Computed values

PBEsol run on TiPN₃ in Amm2, V_{N}[0] (next to 2 P), 30-atom cell finished: largest shift of a host atom = 0.285 Å
rev-vdW-DF2 run on WSeTe in P63mc finished: lattice constant a = 3.418 Å, lattice constant c = 13.57 Å, density = 9.448 g/cm³, mean distance to the nearest neighbour = 2.616 Å, mean spacing of the layers = 6.784 Å